1. OH adsorbed on bare AlN(10-10), coverage 1.08 per nm², intact: r2SCAN+rVV10 shortest bond from adsorbate O to surface Al 1.72 Å, largest change in O-H bond length on adsorption -0.013 Å
2. N on O's site in amorphous In-Ga-Zn oxide (In:Ga:Zn = 3:1:2), at an O site originally bonded to Ga at 1.85 Å, Zn at 2.02 Å, Zn at 2.05 Å, In at 2.11 Å: DD-PBE0 (remark: a learned potential made the glass; not checked against measurements, and a related check on crystals missed; one site in one model; includes a lasting rearrangement of the glass) transition level below conduction band (+1/-1) 0.78 eV, transition level above valence band (+1/-1) 2.16 eV
3. cleavage of the Ga–N bond by HF in water for the Ga(OH)2(H2O)-NHGa(OH)2(H2O) cluster model of GaN, 3 extra explicit H2O, [etchant] = 1 M, incoming ligand coordinates to the metal first: ωB97M-V/SMD//B3LYP-D4 (remark: this method missed its lab check; the change with temperature is unreliable; the metal has fewer neighbors than in many solids, so may react far more easily than its film; the metal may hold too few waters; ωB97M-V's barriers on metals are below measured ones; forms with a further bridge, which can be much lower, were left out) Gibbs energy barrier at 80 °C (largest rise from the reactants or any minimum reached first) 53.2 kJ/mol, log10 of the Eyring rate per bond in s⁻¹ (80 °C, 1 mol/L of etchant) 5.0
4. TiB2 (P6/mmm), dissolved Co, rich limits set by the pure elements or spontaneous vacancies, ignoring other compounds: r2SCAN meta-GGA (remark: not checked against measurements; may not be converged with the cell's size; this route is in doubt) equilibrium activation energy of diffusion as an interstitial, from its most stable site (Ti-rich) 5.20 eV, equilibrium activation energy of diffusion as an interstitial, from its most stable site (B-rich) 6.40 eV
5. product complex of the gas-phase reaction Ru(C2H5)Cp(CO)2 + Si(NH2)4 → Ru(NHSi(NH2)3)(C2H5)(CO)2 + CpH, singlet; second reactant: a molecular model of an amino group; surface modeled: silicon nitride: ωB97X-D3(BJ) entropy at 298 K and 1 bar relative to the separated reactants -179.1 J/(mol K), Ru-N distance (additional bond between the two reactants) 2.18 Å, Ru-N Mayer bond order (additional bond between the two reactants) 0.39, total Hirshfeld charge on the first reactant's atoms 0.11 e
6. Al (Fm-3m, #225), Al monovacancy at a 1/2⟨110⟩ dislocation whose line makes an angle of 60° with its Burgers vector, slip vector 1/2⟨110⟩ on (111), line sense along ⟨110⟩, one defect per 8.5 Å of dislocation length: RPBE on PBEsol geometries (remark: the same calculation in r2SCAN missed its lab check) binding energy to the dislocation (positive if they attract) 0.19 eV
7. amorphous In-Ga-Zn oxide (In:Ga:Zn = 1:1:2), O atom (bonded to 2 Ga and 1 Zn; 3.21 Å from the defect) at an O vacancy (charge +2; the missing O was bonded to 2 In and 2 Zn; nearest metals Zn at 1.7 Å, In at 2.6 Å, Ga at 3.0 Å, Zn at 3.1 Å and Zn at 3.2 Å): LAK on r2SCAN geometries (remark: such values missed their lab check; a learned potential made the glass; includes a lasting rearrangement of the glass) quadrupole coupling C_Q of ¹⁷O 4.55 MHz
8. single Ir atom on unsupported 1H-phase WSe2 monolayer with a W vacancy and three of the Se atoms bonded to it also missing, cut from the upper face: r2SCAN+rVV10 (remark: this method missed its lab check) binding energy (at its deepest site, against the free atom, positive if bound) 7.82 eV, energy relative to the free atom (at the transition state for passing through) -7.70 eV, energy relative to bulk Ir (at its deepest site) -0.24 eV, energy relative to bulk Ir (at the transition state for passing through) -0.12 eV, energy relative to an adatom on the pristine sheet (at its deepest site) -5.27 eV, energy relative to an adatom on the pristine sheet (at the transition state for passing through) -5.15 eV
9. alpha-Al2O3, selenium-on-oxygen substitution (Se_O), total spin moment of 1 μB in the +5 charge state and 0 μB in the +4 charge state: HSE06 hybrid DFT (remark: it has rearranged away from the named sites; an unsure charge correction) transition level above valence band (+5/+4) 1.08 eV, transition level below conduction band (+5/+4) 7.04 eV
10. (2×2)-O/Ru(0001) (0.25 ML, hcp hollow), N atom (in C2H6NSi; bonded to 2 C and Si) of reacted SiH3(NMe2) (split into C2H7NSi (on Ru) and 2 × H (on Ru)), adsorbate coverage of 0.99 per nm²: r2SCAN ΔSCF on r2SCAN+rVV10 geometries (remark: not checked against measurements; other products may be lower) core-level N 1s binding-energy shift (relative to N bonded to 2 C and Si in gaseous SiH3(NMe2), after adding the adsorbate-free surface's work function) -0.52 eV, initial-state part of the N 1s shift (relative to N bonded to 2 C and Si in gaseous SiH3(NMe2), after adding the adsorbate-free surface's work function) 1.80 eV, final-state (screening) part of the N 1s shift (relative to N bonded to 2 C and Si in gaseous SiH3(NMe2), after adding the adsorbate-free surface's work function) -2.32 eV
11. polar Pca2₁ phase of Hf0.5Zr0.5O2 with 18.8 cat.% Ga and compensating vacancies on 4.69% of O sites, zero stress, single Hf13Zr13Ga6O61 SQS, single domain, axis 1 ∥ long axis, axis 3 ∥ P (fluorite reference): DFT (PBEsol) (remark: not checked against measurements) piezoelectric constant e33 -1.41 C/m², piezoelectric constant e31 -0.75 C/m², piezoelectric constant e32 -0.99 C/m², piezoelectric constant e15 0.02 C/m², piezoelectric constant e24 0.55 C/m²
12. gaseous CrOBr2, name: dibromooxochromium: ωB97X-D3(BJ) harmonic wavenumber (mode 1 of 6 in ascending order) 80 cm-1, harmonic wavenumber (mode 2 of 6 in ascending order) 123 cm-1, harmonic wavenumber (mode 3 of 6 in ascending order) 195 cm-1, harmonic wavenumber (mode 4 of 6 in ascending order) 291 cm-1, harmonic wavenumber (mode 5 of 6 in ascending order) 418 cm-1, harmonic wavenumber (mode 6 of 6 in ascending order) 1149 cm-1
13. an isolated pair of neutral Tc and Ta atoms, lowest electronic state found: scalar-relativistic r2SCAN highest occupied orbital energy (0.35 Å apart) -5.71 eV, highest occupied orbital energy (0.4 Å apart) -2.34 eV, highest occupied orbital energy (0.45 Å apart) -3.03 eV, highest occupied orbital energy (0.5 Å apart) -2.87 eV, highest occupied orbital energy (0.6 Å apart) -2.69 eV, highest occupied orbital energy (0.7 Å apart) -2.95 eV
14. gas-phase dissociative ionization e⁻ + YCl2(NEtMe) → YCl(NEtMe)⁺ (rearranged) + Cl + 2 e⁻: r2SCAN-D4//ωB97X-D3(BJ) (remark: not checked against measurements) thermochemical threshold energy at 0 K 10.88 eV
15. fluorinated monoclinic ZrO2(-111) surface at a F coverage of 18.0 nm⁻², top Zr atom (originally bonded to already come out onto the surface, 6.4 Å from its site, and has 6 F) carrying 1 HCOO (the surface has 1 F fewer), on a reconstructed surface, cell area 1.33 nm²: r2SCAN+rVV10 (remark: includes a rearrangement of the surface; the surface has many rebuilt forms, and lower ones may exist; the surface is metastable, as it has a lower form) Bader charge of the Zr atom 2.82 e, total Bader charge of the ligands -0.65 e, outward displacement of the Zr atom -1.49 Å, length of the Zr atom's shortest bond to the surface 2.07 Å, number of the Zr atom's remaining bonds to the surface 4
16. clean Mo(110) surface, C atom (in CO; bonded to O, and to 3 Mo of the surface) of the adsorbed product of the step Mo(CO)6 → Mo(CO)5* + CO*, adsorbate coverage of 0.89 per nm²: PBEsol ΔSCF on r2SCAN+rVV10 geometries (remark: its lab check passed, but had no case like this; the product may have lower forms) core-level C 1s binding energy (from the Fermi level, calibrated to one measured line) 284.73 eV